Calculated properties

At the DFT-HSE06 level, orthorhombic Sc5Bi (space group Cmmm) shows a computed band gap of 0.00 eV.

At the PBEsol+DMFT level, WV2O6 (space group P42/mnm) shows a computed band gap of 0.70 eV.

According to DFT-PBEsol, the (0001) surface of Ca4Pt2Pd (space group R-3m) (7.9 Å film) has a computed band gap of 0.00 eV.

At the DFT-HSE06 level, the (0 0 1) face of orthorhombic Mg8AuAl2 (space group Immm) (21.4 Å slab) shows a computed band gap of 0.00 eV.

At the vdW-DF-C09 level, perovskite ZnGeO3 (space group Pnma) shows a computed band gap of 2.06 eV.

According to DFT-HSE06, hexagonal CaScB4 (space group P6/mmm) has a computed band gap of 0.00 eV.

At the HSE06+D3 level, trigonal HfP2O6F2 (space group P-3m1) shows a computed band gap of 6.74 eV.

At the vdW-DF-C09 level, triclinic Hg3AsPCl2 (space group P1) shows a computed band gap of 1.22 eV.